Calculated properties

c-Si, defect pair of a Sn substitutional and an interstitial H atom, charge 0, spin 1/2, about C3v symmetry, nucleus: Sn with 4 Si at 2.55 to 2.83 Å, part of the defect and with the most spin
functional: HSE
remark: this charge is never the stable one; sensitive to the k-mesh
Voronoi spin population of the atom: 0.288 electrons
spin-up minus spin-down s occupation in the atom's PAW sphere: 0.039 electrons
p-projected spin magnetization within the atom's PAW sphere: 0.166 electrons